DFT results

| Compound | System | Theory | Remark | Change in adsorbate binding energy from the clean surface (positive = weakened, negative = strengthened) [eV] |
|---|---|---|---|---|
| O₂* on Ru(101̄5) bearing 1.2 pre-adsorbed 1,3-cyclohexadiene (chd) molecules per nm² | 1.69 nm² cell, chd: 1,3-cyclohexadiene | rev-vdW-DF2 | this method missed its lab check on clean surfaces; an adsorbed state may be short-lived; it may split as it lands; the clean surface's cell may differ in width | 0.10 |
| N on hfac-precovered Rh(111) (1.3 hfac nm⁻²) | 1.57 nm² cell, hfac: hexafluoroacetylacetonate | optB88-vdW//rev-vdW-DF2 | the same calculation in rev-vdW-DF2 missed its lab check on clean surfaces; the clean surface's cell may differ in width | 0.03 |